Task: estimate the BLYP+D3(BJ) result for CsLiTeBr4Cl2 (C2).
Answer: ΔH_mix relative to CsLiTeCl₆ (P312) and CsLiTeBr₆ (P312) -5.366 meV atom⁻¹